DFT results

Calculations on Mg2CdSn3O6 (space group Cm) with rev-vdW-DF2 yield a harmonic mean of the directional hole effective masses of 0.813 mₑ.
Calculations on rhombohedral S (space group R-3) (biaxially strained by +2.25% in the (0001) plane, cell otherwise fixed) with MGGAC (remark: doubtful) yield a harmonic mean of the directional hole effective masses of 2.988 mₑ.
With GGA-PBEsol, we obtain for AlN (space group Fm-3m) (+0.75% uniaxial strain along [001]) a harmonic mean of the directional hole effective masses of 0.667 mₑ, a strain energy per atom of 0.530 meV per atom and a uniaxial stress (tension positive) of 2.709 GPa.
With GGA-PBEsol, we obtain for ordered Al0.5Ga0.5N (space group P-3m1) a harmonic mean of the directional hole effective masses of 0.772 mₑ and a median energy of optical excitations of 7.782 eV.